amorphous In-Ga-Zn oxide (In:Ga:Zn = 5:1:6), O atom (neighbours Ga at 2.02 Å (which has 4 O), Zn at 2.03 Å (4 O), In at 2.14 Å (5 O), In at 2.15 Å (5 O); 2.39 Å from the defect) at an O vacancy (charge 0; the missing O was bonded to 1 In, 1 Ga and 2 Zn; nearest metals Ga at 1.7 Å, In at 1.8 Å, Zn at 1.9 Å, Zn at 2.8 Å and Zn at 2.9 Å), 1 eV broadening, energy scale calibrated to ZnO's measured peak by r2SCAN with a full core hole (remark: such values missed their lab check; a learned potential made the glass) -> O K-edge absorption onset at a cross section of 0.25 Mb 531.82 eV, centroid energy of the O K-edge absorption spectrum between 528 and 548 eV 538.42 eV, E$_{peak}$ (O K-edge XAS, peak 1 of 3) 533.6 eV, O K-edge absorption peak energy (2nd of 3 peaks) 538.1 eV, energy position of peak 3 of 3 in the O K-edge absorption spectrum 545.0 eV
gas-phase dissociative electron attachment e⁻ + SiMe3(NiPr2) → SiMe2(NiPr2) + CH3⁻ by r2SCAN-D4//ωB97X-D3(BJ) (remark: not checked against measurements) -> 0 K thermochemical threshold energy 3.64 eV
low-density amorphous InGaZnO$_{4}$ (4.75 g/cm³), O atom (bonded to 2 In and 1 Ga; 3.66 Å from the defect) at an O vacancy (charge 0; the missing O was bonded to 3 In; nearest metals In at 1.7 Å, In at 1.9 Å, In at 2.0 Å, Zn at 3.1 Å and Zn at 3.4 Å) by r²SCAN (remark: not checked against measurements; a learned potential made the glass; with the core hole its sign may differ) -> initial-state O 1s core-level binding energy shift relative to the O average in the defect-free film -0.40 eV, O 1s binding energy shift in the initial-state approximation, relative to the same atom without the defect 0.05 eV
*SiF$_{2}$ → *SiF + *F on the Ni/Si-terminated NiSi(111) facet by harmonic transition-state theory on r2SCAN+rVV10//rev-vdW-DF2 (remark: the same calculation in rev-vdW-DF2 missed its lab check on barriers; the surface itself rearranges; no saddle, as the path falls straight to the products) -> log10 of the rate constant of the forward reaction in s⁻¹ at 200 °C 9.6, log10 of the rate constant of the forward reaction in s⁻¹ at 300 °C 10.1, log10 of the rate constant of the forward reaction in s⁻¹ at 400 °C 10.4, log10 k$_{b}$ (s⁻¹ per site, unit coverages) at 300 °C 2.9, log10 γ at 300 °C, γ = reaction probability per gas-surface collision 0.0
isolated slab with 6 metal-atom layers built from bulk P21/c HfO$_{2}$ in the (001) orientation, with 2 × (O replaced by 2 F) on each face per 26 Å² cell by r2SCAN+rVV10 (remark: not checked against measurements) -> longitudinal surface stress along the 5.09 Å edge of the surface cell (negative if compressive) -0.78 N/m, tension-positive surface stress at right angles to the cell's 5.09 Å side -0.21 N/m, absolute value of the shear surface stress τ$_{xy}$ with x parallel to the 5.09 Å lattice vector 1.39 N/m
dissociation of adsorbed CH$_{3}$NH into CH$_{2}$NH* and H* on Si-terminated NbSi$_{2}$(10$\bar{1}$2) by rev-vdW-DF2 (remark: not checked against measurements) -> ΔE$_{rxn}$ (species adsorbed separately) 0.46 eV
a-In-Zn-O (cation ratio In:Zn = 1:2), In atom (bonded to 4 O; to 5 O without the defect; 2.41 Å from the defect) at an O vacancy (charge +2; the missing O was bonded to 3 In and 2 Zn; nearest metals Zn at 2.2 Å, In at 2.4 Å, In at 2.4 Å, Zn at 2.4 Å and In at 2.6 Å) by r²SCAN (remark: not checked against measurements; a learned potential made the glass; without the cell's charged background, about 0.2 eV higher per unit of positive charge; with the core hole its sign may differ) -> initial-state In 1s core-level binding energy shift relative to the In average in the defect-free film 0.34 eV, In 1s binding energy shift in the initial-state approximation, relative to the same atom without the defect 0.35 eV
otherwise H-covered Ge(110), reaction SiH2(g) → SiH2* (addition to dangling bonds; the Si atom bridges the two sites) at two bonded surface atoms (bare Ge and bare Ge), 1.36 nm² cell by RPBE//r2SCAN+rVV10 (remark: not checked against measurements; a structure isn't fully relaxed) -> product energy referenced to the separated reactants -1.93 eV
amorphous Al$_{2}$O$_{3}$ with 7.2 OH groups/nm², surface Al atom (bonded to 5 O, and to N of the adsorbate; 1.9 Å below the adsorbate-free surface's top heavy atom) beside intact adsorbed tBuNH2, coverage 0.90 per nm² by r2SCAN on r2SCAN+rVV10 geometries (remark: one small patch, and a learned potential made the glass; the surface is metastable, as it has a lower form) -> Bader charge on Al in the ground state 2.51 e, Bader charge on core-ionised Al, counting the hole's positive charge 2.92 e
Ne + Ca system (two neutral atoms in free space), lowest electronic state found, head-on collision, by centre-of-mass energy by scalar-relativistic ωB97M-V (remark: not checked against measurements) -> apsis of the collision at 1000 eV 0.3905 Å, apsis of the collision at 3000 eV 0.2376 Å
Ag + Au system (two neutral atoms in free space), lowest electronic state found, head-on collision, by centre-of-mass energy by scalar-relativistic PBE0 (remark: not checked against measurements) -> apsis of the collision at 1 eV 2.016 Å, apsis of the collision at 3 eV 1.921 Å, apsis of the collision at 10 eV 1.744 Å, apsis of the collision at 30 eV 1.525 Å, apsis of the collision at 100 eV 1.250 Å, apsis of the collision at 300 eV 0.996 Å
gas-phase reaction NH3 + SiF(OSiH3)3 → HF + Si(NH2)(OSiH3)3, second reactant: a molecular model of a fluoride; surface modeled: silica by ωB97X-D3(BJ) -> reacting H-N bond length in reactant 1 1.01 Å, first-reactant Mayer bond order for the H–N bond that undergoes reaction 1.00, separation between the Si and F atoms of the second reactant's reacting bond 1.58 Å, MBO of the reacting Si–F bond in reactant 2 1.22, q$_{Hirshfeld}$(Si) at the reaction site in reactant 2 0.63 e